* La2Pt4Ga3Ge in P-4m2, #115: r2SCAN average Bader volume of La 21.1 Å3, average Bader volume of Pt 23.9 Å3, average Bader volume of Ga 13.8 Å3, average Bader volume of Ge 15.9 Å3
* AgMnF6 in I4/mmm, #139: r²SCAN+U calculated minimum direct band gap 0.31 eV
* Mn6Fe7 in R-3m: r2SCAN mean Bader charge on manganese atoms 0.34 e, mean Bader charge on iron atoms -0.29 e
* Ni3PtAl4 in R3, #146: r2SCAN average volume per atom 12.7 Å³ per atom